Within r2SCAN+rVV10, RbInO2(10-17) surface (R-3m, No. 166) is found to have a γ_surf of 0.75 J m-2.

Within r2SCAN, AgCdInPo3(010) surface (Cm, No. 8) is found to have a γ_surf of 0.22 J m-2.

Ca2PdAg(102) surface (P4/mmm, No. 123) was studied in r2SCAN, where its γ_surf equals 0.67 J m-2.

Mo6Fe3NiN2(011) surface (P21, No. 4) was studied in r2SCAN, where its γ_surf equals 2.70 J m-2.

Within r2SCAN, Cu2MgSiSe3S(001) surface (Cm, No. 8) is found to have a γ_surf of 0.35 J m-2.

LaSc2N3(10-12) surface (P-3m1, No. 164) was studied in r2SCAN, where its γ_surf equals 0.73 J m-2.

Within r2SCAN+rVV10, the (331) surface of zinc-blende InAs (F-43m) is found to have a γ_surf of 0.89 J m-2. As measured, InAs (F-43m) has a surface energy of 0.43 J/m² (single crystal, (110) face, indentation).

Within r2SCAN+rVV10, BaY2O2(105) surface (I4/mmm, No. 139) is found to have a γ_surf of 0.78 J m-2.

Within r2SCAN+rVV10, CdAs2(110) surface (I4122, No. 98) is found to have a γ_surf of 0.74 J m-2.

Within r2SCAN, SrZn7O8(21-30) surface (P3m1, No. 156) is found to have a γ_surf of 0.74 J m-2.

In6S7(101) surface (P21/m, No. 11) was studied in r2SCAN+rVV10, where its γ_surf equals 0.45 J m-2.

CsMoN2(103) surface (Pbcm, No. 57) was studied in r2SCAN (remark: perhaps lowered by a distortion), where its γ_surf equals 0.65 J m-2.

Within r2SCAN, Co15B16As(100) surface (Cm, No. 8) is found to have a γ_surf of 1.70 J m-2.

Ba4Zn3Al(001) surface (Pmm2, No. 25) was studied in r2SCAN, where its γ_surf equals 0.36 J m-2.

Within r2SCAN, LaAu4Zn6(30-31) surface (P-6m2, No. 187) is found to have a γ_surf of 1.05 J m-2.

Within r2SCAN, BiGa31O48(110) surface (P1, No. 1) is found to have a γ_surf of 1.23 J m-2.

Sc4Ni3Rh(112) surface (Pmmm, No. 47) (spin polarisation off) was studied in r2SCAN, where its γ_surf equals 1.49 J m-2.

The (111) surface of Sc2IrAg (Fm-3m) was studied in r2SCAN+rVV10, where its γ_surf equals 1.63 J m-2.

Within r2SCAN, Li2CuO2(103) surface (Immm, No. 71) is found to have a γ_surf of 0.85 J m-2.

Within r2SCAN, AgCuHgGeTe4(121) surface (I-4, No. 82) is found to have a γ_surf of 0.34 J m-2.

Lu5Pt3(10-12) surface (P63/mcm, No. 193) was studied in r2SCAN, where its γ_surf equals 1.05 J m-2.

Within RPBE, the (110) surface of L12 Pd3Au (Pm-3m) is found to have a γ_surf of 1.16 J m-2.

Within r2SCAN, NiRu2Al3(131) surface (Cmmm, No. 65) (spin polarisation off) is found to have a γ_surf of 2.41 J m-2.

Within r2SCAN+rVV10, Sr2F5(02-21) surface (R-3m, No. 166) is found to have a γ_surf of 0.44 J m-2.